Crystal, Space group, System, Functional, Remark, Result
Y3Al5O12, Ia-3d, "K migration by the interstitial mechanism, garnet, charge +1", HSE06, "1 of the search's elastic bands or relaxations gave no result, which could hide a lower path", migration barrier (in all three dimensions) 1.15 eV
ScCuBaTe2Se, Cmcm, "N at the Se position, in the growth limit that most favours this defect", r2SCAN+rVV10 with HSE06 band edges, -, formation energy with Fermi level in mid gap 1.99 eV
RbNa2BO3, Pmmn, "O vacancy, site 4f at 0.54 0.25 0.66", r2SCAN with HSE06 band edges, further charges may be stable, unpaired electrons (charge +2) 0.00; unpaired electrons (charge +1) 1; unpaired electrons (charge 0) 0.00
orthorhombic disilicon dinitride oxide, -, "interstitial Cu diffusion, neutral, unpaired electrons: 1", r2SCAN, this method missed its lab check, migration barrier (along [0 0 1]) 0.28 eV